Simulation summary

[PBEsol+D4+SOC] tetragonal CsSrCl3, (100)-oriented surface, thickness t = 7.8 Å: conduction band minimum below the vacuum level = 1.83 eV
[TASK] SrGeTeO6 [P312], (11-20) surface, 10.2 Å film: conduction band minimum below the vacuum level = 3.88 eV
[HSE06 hybrid DFT] K2NiO2 [I4/mmm], (110)-oriented surface, thickness t = 8.3 Å: conduction band minimum below the vacuum level = 1.33 eV
[rVV10] InGaSe3 [Cmc2_1], sheet, 1L nanosheet: conduction band minimum below the vacuum level = 5.15 eV
[DFT (PBEsol)] ordered In0.6Al0.4Sb [Imm2], (100)-oriented surface, thickness t = 4.5 Å: conduction band minimum below the vacuum level = 3.74 eV
[v2-sregTM] Sr6S5Se [C2/m], (010)-oriented surface, thickness t = 12.7 Å: conduction band minimum below the vacuum level = 1.92 eV
[HLE16] FrAlPo2 [C2/c], (001) surface, 12.3 Å film: conduction band minimum below the vacuum level = 3.16 eV
[r²SCAN+D3(BJ)+SOC] FrLi2As [Pmmn], (010)-oriented surface, thickness t = 14.1 Å: conduction band minimum below the vacuum level = 1.77 eV
[r²SCAN+rVV10] TiSnPtS6 [R3], sheet, 4-layer (remark: doubtful: the cells may differ in a second way, such as a distortion that only some of them made, so their differences needn't come from the stated change): conduction band minimum below the vacuum level = 5.70 eV
[r²SCAN+D3(BJ)-ATM] SrBeSbH [P3m1], (11-20) surface, 4.2 Å film: conduction band minimum below the vacuum level = 2.77 eV
[vdW-DF3-opt1] MgHgS2, (010) film, about 9 Å thick (on the ordered crystal's own axes), with Zn for the outermost Hg: conduction band minimum below the vacuum level = 4.39 eV
[HSE03] ordered InCl0.6I0.4 [C2/m], (100)-oriented surface, thickness t = 6.3 Å: conduction band minimum below the vacuum level = 2.74 eV